DFT results

Within PBEsol, tetragonal GaFe4Ti3 (P4/mmm, no. 123) is found to have a cell length a of 2.914 Å and a unit cell dimension c of 11.46 Å.

Within r2SCAN, Na substituting for Nb in NbRh3 (Pm-3m) (25% Na) is found to have a cell length a of 3.869 Å, a mean dopant–neighbour distance over the 12 closest atoms of 2.773 Å and a ΔV_atom/V_atom of 0.199 %.

monoclinic HfGeO4 (C2/c, no. 15) was studied in r2SCAN, where its cell length a equals 6.852 Å, its unit cell dimension b equals 10.47 Å and its unit cell dimension c equals 4.845 Å.

Indium at the tin position in cubic SnHfMg4O8 (F-43m, no. 216) (1/4 substitution) was studied in r2SCAN, where its cell length a equals 8.603 Å, its mean dopant–neighbour distance over the 4 closest atoms equals 2.052 Å and its ΔV_atom/V_atom equals 0.500 %.